Calculated properties

Formula, Case, Method, Remark, Shift in C 1s binding energy from that of C bonded to 3 H and another C in tetrakis(ethylmethylamino)hafnium vapour [eV]
"(0001) face of low quartz (α-SiO2), terminated by geminal silanols at 9.7 per nm²", "C atom (in C12H33HfN4; bonded to 3 H and C; C-C 1.53 Å; one of 3 alike) of reacted Hf(NEtMe)4 (turned into C12H33HfN4 (with H from the slab, on O)), 0.70 nm⁻² coverage", HSE06 ΔSCF on r2SCAN+rVV10 geometries, not checked against measurements; other products may be lower, -0.09